DFT results

[PBEsol] Pb5Ge4Si3 in P3m1, #156 (remark: without LO-TO splitting): highest Γ-point phonon frequency = 375 1/cm